First-principles data

Within PET-MAD-S 1.6 (machine-learned potential), the (010) surface of BaScCuSe3 (P21/m) (6.0 Å film) is found to have an E_surf of 0.72 J/m^2.
Within EAM (force field), the (101) surface of Ta2Mo5 (I4/mmm) (9.4 Å film) is found to have an E_surf of 2.54 J/m^2.
Within r²SCAN, a (10-10)-oriented surface of Hf₃Au₂CuAl₃ (P-62m) (11.6 Å thick film) is found to have an E_surf of 2.00 J/m^2.
Within r²SCAN, the (10-10) surface of Sc2HfZn6 (P6/mmm) (19.3 Å film) is found to have an E_surf of 1.65 J/m^2.